MgPt2Si (space group Cmcm, #63) / r²SCAN / unscreened free-carrier plasma energy ħω_p: 5.29 eV / smallest principal value of unscreened ħω_p: 4.09 eV / lowest plasmon energy: 19.85 eV / plasmonic figure of merit −ε′/ε″ at 633 nm: 0.13 / solar-weighted absorptance of an optically thick sample: 42 % / visible light transmittance of a 10 nm film: 32 %
MnCo3 (space group I4/mmm, #139) / r²SCAN / unscreened free-carrier plasma energy ħω_p: 5.13 eV / smallest principal value of unscreened ħω_p: 4.76 eV / lowest plasmon energy: 7.40 eV / plasmonic figure of merit −ε′/ε″ at 633 nm: 0.32 / solar-weighted absorptance of an optically thick sample: 36 % / visible light transmittance of a 10 nm film: 22 %
PrAg2Si2 (space group I4/mmm, #139) / r²SCAN / unscreened free-carrier plasma energy ħω_p: 4.53 eV / smallest principal value of unscreened ħω_p: 4.41 eV / lowest plasmon energy: 14.37 eV / solar-weighted absorptance of an optically thick sample: 47 % / visible light transmittance of a 10 nm film: 31 % / width of the hyperbolic region: 0.00 eV
MgScSe2 (space group R-3m, #166) / r²SCAN / unscreened free-carrier plasma energy ħω_p: 3.51 eV / smallest principal value of unscreened ħω_p: 2.68 eV / lowest plasmon energy: 17.79 eV / solar-weighted absorptance of an optically thick sample: 68 % / visible light transmittance of a 10 nm film: 84 % / width of the hyperbolic region: 0.31 eV
Pd6Au5Al (space group Cmmm, #65) / r²SCAN / unscreened free-carrier plasma energy ħω_p: 5.71 eV / plasmonic figure of merit −ε′/ε″ at 633 nm: 0.48 / solar-weighted absorptance of an optically thick sample: 35 % / visible light transmittance of a 10 nm film: 27 % / width of the hyperbolic region: 0.00 eV / interband ε_2 averaged over 800–2500 nm: 30
DyWC2 (space group Pnma, #62) / r²SCAN / unscreened free-carrier plasma energy ħω_p: 3.26 eV / smallest principal value of unscreened ħω_p: 2.49 eV / lowest plasmon energy: 17.16 eV / solar-weighted absorptance of an optically thick sample: 50 % / visible light transmittance of a 10 nm film: 27 % / width of the hyperbolic region: 0.00 eV
Ag8Zn2Sn (space group P2/m, #10) / r²SCAN / unscreened free-carrier plasma energy ħω_p: 6.28 eV / smallest principal value of unscreened ħω_p: 5.27 eV / plasmonic figure of merit −ε′/ε″ at 633 nm: 1.1 / solar-weighted absorptance of an optically thick sample: 24 % / visible light transmittance of a 10 nm film: 29 % / width of the hyperbolic region: 0.00 eV
Sc2Mg2CuAu2Zn (space group P-4m2, #115) / r²SCAN / unscreened free-carrier plasma energy ħω_p: 5.31 eV / smallest principal value of unscreened ħω_p: 5.22 eV / lowest plasmon energy: 12.61 eV / plasmonic figure of merit −ε′/ε″ at 633 nm: 0.87 / solar-weighted absorptance of an optically thick sample: 34 % / visible light transmittance of a 10 nm film: 48 %